[r²SCAN+SOC] RuSn(110) slab (Pm-3m), d_slab = 9.0 Å: surface energy per unit area = 1.08 J m-2
[DFT-PBEsol] AlInMg4Pt2(11-20) slab (P-6m2), d_slab = 11.2 Å: surface energy per unit area = 1.16 J m-2